First-principles data

[DFT-r2SCAN] amorphous indium gallium oxide with an atomic In:Ga ratio of 1:1, O atom (bonded to 2 In and 2 Ga; 3.23 Å from the defect) at interstitial H (charge -1; as H on metal; nearest metals Ga at 1.8 Å, In at 2.1 Å, In at 2.3 Å, In at 3.0 Å and Ga at 3.3 Å) (remark: not checked against measurements; a learned potential made the glass; usually not the lowest form at this charge; without the cell's charged background, about 0.2 eV higher per unit of positive charge; with the core hole its sign may differ): initial-state oxygen 1s core-electron binding energy minus its mean value in the film without defects = 0.70 eV, initial-state oxygen 1s core-electron binding energy minus that of the same atom without the defect = -0.14 eV
[DFT-r2SCAN] amorphous gallium zinc oxide with an atomic Ga:Zn ratio of 2:1, O atom (bonded to 2 Ga and 1 Zn; 3.68 Å from the defect) at an O vacancy (charge +2; the missing O was bonded to 2 Ga and 1 Zn; nearest metals Zn at 1.9 Å, Ga at 1.9 Å, Ga at 3.0 Å, Zn at 3.3 Å and Ga at 3.5 Å) (remark: not checked against measurements; a learned potential made the glass; without the cell's charged background, about 0.2 eV higher per unit of positive charge; with the core hole its sign may differ): initial-state oxygen 1s core-electron binding energy minus its mean value in the film without defects = 0.15 eV, initial-state oxygen 1s core-electron binding energy minus that of the same atom without the defect = 0.01 eV